Calculated properties

Formula	Space group	System	Functional	Remark	Isotropic ⁷⁵As hyperfine coupling a [MHz]	Axial ⁷⁵As hyperfine coupling b (A∥ = a + 2b) [MHz]
zincblende gallium monoarsenide	#216	arsenic monovacancy (V$_{As}$), charge 0, spin 1/2, about Cs symmetry, nucleus: As with 4 Ga at 2.45 to 2.46 Å, 6.28 Å from the atom with the most spin, mean of 2 alike	r2SCAN on HSE06 geometries	this charge is never the stable one; the isotropic part lacks core polarization; in a test radical the isotropic part was over 25% off the all-electron value	60.0	5.38